Simulation summary

* Cd3Be2Se4Te (R3m, No. 160), ε_[0001] = +2%, uniaxial: r2SCAN meta-GGA ΔE vs. the undeformed cell 2.978 meV atom⁻¹, uniaxial tensile stress (negative in compression) 1.912 GPa